Calculated properties

## Co6Ti5Zr (Cmmm, no. 65)
r2SCAN meta-GGA results
nearest neighbours (Ti–Co): 2.57 Å
nearest neighbours (Zr–Co): 2.66 Å

## AgNa4 (I41/a, no. 88)
r2SCAN meta-GGA results
nearest neighbours (Na–Ag): 3.04 Å

## CuTi5 (Cmmm, no. 65)
r2SCAN meta-GGA results
nearest neighbours (Ti–Ti): 2.76 Å
nearest neighbours (Ti–Cu): 2.79 Å

## Ba2Ag2CuMgF14 (P-1)
r2SCAN+U results
nearest neighbours (Cu–F): 1.91 Å
nearest neighbours (Mg–F): 2.02 Å
nearest neighbours (Ag–F): 2.06 Å
nearest neighbours (Ba–F): 2.66 Å

## Mn31Si12 (P321, no. 150)
r2SCAN meta-GGA results
nearest neighbours (Mn–Si): 2.35 Å
nearest neighbours (Mn–Mn): 2.49 Å

## Y6Si2BiTe3 (C2/m, no. 12)
r2SCAN+rVV10 results
nearest neighbours (Y–Si): 2.84 Å
nearest neighbours (Y–Bi): 3.04 Å
nearest neighbours (Y–Te): 3.06 Å

## GaMgBa (P4/nmm, no. 129)
r2SCAN meta-GGA results
nearest neighbours (Mg–Ga): 2.87 Å
nearest neighbours (Ba–Ga): 3.56 Å

## Au2AgY (Fm-3m, no. 225)
r2SCAN meta-GGA results
nearest neighbours (Ag–Au): 2.97 Å
nearest neighbours (Y–Au): 2.97 Å

## AlCa11As9 (Iba2, no. 45)
r2SCAN meta-GGA results
nearest neighbours (As–As): 2.50 Å
nearest neighbours (Al–As): 2.53 Å
nearest neighbours (Ca–As): 2.81 Å

## Ba2SiAsP (Pmmn, no. 59)
r2SCAN+rVV10 results
nearest neighbours (Si–As): 2.33 Å
nearest neighbours (Si–P): 2.38 Å
nearest neighbours (Ba–P): 3.22 Å

## Ir2Fe (P-3m1, no. 164)
r2SCAN meta-GGA results
nearest neighbours (Fe–Ir): 2.60 Å

## Mg2ZrTaN4 (P2/m)
r2SCAN meta-GGA results
nearest neighbours (Ta–N): 2.14 Å
nearest neighbours (Mg–N): 2.21 Å
nearest neighbours (Zr–N): 2.22 Å

## Zr2HfN (Immm, no. 71)
r2SCAN meta-GGA results
nearest neighbours (Hf–N): 2.19 Å
nearest neighbours (Zr–N): 2.27 Å

## C36H28Fe3N10S2 (P-1)
r2SCAN+rVV10 results
nearest neighbours (C–H): 1.08 Å
nearest neighbours (C–N): 1.18 Å
nearest neighbours (N–N): 1.31 Å
nearest neighbours (C–S): 1.62 Å
nearest neighbours (Fe–N): 1.92 Å
nearest neighbours (Fe–C): 2.01 Å

## InSr2Ge2 (P4/mbm, no. 127)
r2SCAN meta-GGA results
nearest neighbours (Ge–Ge): 2.54 Å
nearest neighbours (In–Ge): 3.01 Å
nearest neighbours (Sr–Ge): 3.25 Å

## Ti2Rh2In3 (R-3m)
r2SCAN meta-GGA results
nearest neighbours (Ti–Rh): 2.62 Å
nearest neighbours (Ti–In): 2.82 Å
nearest neighbours (Rh–In): 2.85 Å

## Ga2Pt6B (Fm-3m, no. 225)
r2SCAN meta-GGA results
nearest neighbours (Pt–B): 2.07 Å
nearest neighbours (Pt–Ga): 2.85 Å

## CoLu6Br10 (P-1, no. 2)
r2SCAN+rVV10 results
nearest neighbours (Lu–Co): 2.44 Å
nearest neighbours (Lu–Br): 2.73 Å

## Li10B14O25Br2 (F23, no. 196)
r2SCAN meta-GGA results
nearest neighbours (B–O): 1.37 Å
nearest neighbours (Li–O): 1.96 Å
nearest neighbours (Li–Br): 2.50 Å

## Al3CuIrCoHf3 (P-6, no. 174)
r2SCAN meta-GGA results
nearest neighbours (Cu–Al): 2.47 Å
nearest neighbours (Hf–Co): 2.67 Å
nearest neighbours (Ir–Al): 2.68 Å

## Cu3Mo2O8(OH)2 (P-1)
r2SCAN meta-GGA results
nearest neighbours (O–H): 0.97 Å
nearest neighbours (Mo–O): 1.75 Å
nearest neighbours (Cu–O): 1.92 Å

## BiInZr4N2 (P-6m2, no. 187)
r2SCAN meta-GGA results
nearest neighbours (Zr–N): 2.27 Å
nearest neighbours (Zr–Bi): 3.08 Å
nearest neighbours (Zr–In): 3.13 Å

## IrAgS2 (P63/mmc, no. 194)
r2SCAN meta-GGA results
nearest neighbours (Ir–S): 2.37 Å
nearest neighbours (Ag–S): 2.38 Å

## Au3RhNb10Ta2 (Pmmm, no. 47)
r2SCAN meta-GGA results
nearest neighbours (Nb–Nb): 2.49 Å
nearest neighbours (Ta–Ta): 2.57 Å
nearest neighbours (Nb–Rh): 2.86 Å
nearest neighbours (Nb–Au): 2.90 Å
nearest neighbours (Ta–Au): 2.90 Å

## Sn2NpGaBr8 (P2/m, no. 10)
r2SCAN+U results
nearest neighbours (Sn–Br): 2.88 Å
nearest neighbours (Np–Br): 2.91 Å
nearest neighbours (Ga–Br): 3.06 Å

## Sc2Zn3Ge3 (Pmmm)
r2SCAN meta-GGA results
nearest neighbours (Zn–Zn): 2.76 Å
nearest neighbours (Sc–Ge): 2.78 Å
nearest neighbours (Zn–Ge): 2.81 Å

## ZnC2O4·2H2O (C2/c)
r2SCAN+rVV10 results
nearest neighbours (H–O): 0.98 Å
nearest neighbours (C–O): 1.25 Å
nearest neighbours (Zn–O): 2.08 Å

## thallium manganese chloride (TlMnCl3) (Pnma, no. 62)
r2SCAN+U results
nearest neighbours (Mn–Cl): 2.53 Å
nearest neighbours (Tl–Cl): 3.26 Å

## Ti3AuC (Cmcm)
r2SCAN meta-GGA results
nearest neighbours (Ti–C): 2.11 Å
nearest neighbours (Ti–Au): 2.72 Å

## InFe2Zr2 (Cmmm, no. 65)
r2SCAN meta-GGA results
nearest neighbours (Fe–Fe): 2.34 Å
nearest neighbours (Zr–Fe): 2.70 Å
nearest neighbours (Fe–In): 2.79 Å

## LaTlI (R-3m, no. 166)
r2SCAN+rVV10 results
nearest neighbours (Tl–Tl): 2.94 Å
nearest neighbours (Tl–La): 3.18 Å
nearest neighbours (La–I): 3.33 Å

## C6H16Cl6N4O4Re (P-1)
r2SCAN+rVV10 results
nearest neighbours (H–O): 0.97 Å
nearest neighbours (N–H): 1.03 Å
nearest neighbours (H–C): 1.08 Å
nearest neighbours (N–C): 1.34 Å
nearest neighbours (H–Cl): 2.25 Å
nearest neighbours (Re–Cl): 2.35 Å